{"compound": "a parallel bilayer of GaSe-type AlSe on PtSe2 in AbC AbbA stacking", "system": "sites lettered from the bottom, anions in capitals, strained to a common lattice", "method": "r2SCAN+rVV10", "remark": "not checked against measurements", "vdW gap d_vdW (atomic plane to atomic plane) [Å]": 3.206, "out-of-plane potential difference (top minus bottom, in vacuum) [mV]": 238.0, "rigid-layer shear mode frequency [cm^-1]": 14.7, "layer-breathing mode (LBM) frequency for rigid layers [cm^-1]": 25.3, "interlayer charge transfer (electrons moved from the lower to the upper layer) [×10¹² cm⁻²]": -6.49}
{"compound": "bilayer of GaSe-type GaInS2 (S-Ga-In-S from the bottom) on PtSe2 in AbC AbbA stacking", "system": "anion positions in capital letters, lowest plane first, strained to remove the lattice mismatch", "method": "optB86b-vdW", "remark": "not checked against measurements; sensitive to the choice of valence shells", "vdW gap d_vdW (atomic plane to atomic plane) [Å]": 2.915}